ScAu₆Zn₅ in Cmmm, no. 65 was studied in r2SCAN, where its permittivity at 633 nm (ε1) equals -19 and its permittivity at 633 nm (ε2) equals 22.
Nb₂Ru₃Pt₃ in Pmmm, no. 47 was studied in r2SCAN, where its permittivity at 633 nm (ε1) equals 6.3 and its permittivity at 633 nm (ε2) equals 49.
SrMgAg4In2 in R-3m was studied in r2SCAN, where its permittivity at 633 nm (ε1) equals -12 and its permittivity at 633 nm (ε2) equals 12.
Within r2SCAN, MoGeAs in C2/m, no. 12 is found to have a permittivity at 633 nm (ε1) of 19 and a permittivity at 633 nm (ε2) of 15.
Within r2SCAN, Sc₂ZnAl₃ in Fmmm, no. 69 is found to have a permittivity at 633 nm (ε1) of 0.93 and a permittivity at 633 nm (ε2) of 19.
InNb₂S₄ in Imm2, no. 44 was studied in r2SCAN, where its permittivity at 633 nm (ε1) equals 13 and its permittivity at 633 nm (ε2) equals 4.6.
Ru₉Al₃B₈ in P-62m, no. 189 was studied in r2SCAN, where its permittivity at 633 nm (ε1) equals 10 and its permittivity at 633 nm (ε2) equals 17.
HfAu₄Zn₃ in P4/mmm, no. 123 was studied in r2SCAN, where its permittivity at 633 nm (ε1) equals -7.4 and its permittivity at 633 nm (ε2) equals 15.